compound	symmetry	system	method	remark	result
Ti3Ir2Au	No. 123	193Ir Mössbauer spectrum	r2SCAN	-	Ir Mössbauer ΔEQ 0.76 mm/s; main component Vzz of the EFG tensor at Ir 4.92 ×10²¹ V/m²; asymmetry parameter η of the Ir EFG tensor 0.00
melt-quenched amorphous SiN (atomic ratio Si:N = 58:42, density 2.467 g/cm³)	-	-	r2SCAN	a learned potential made the glass	total dielectric constant (electronic + ionic) 11.817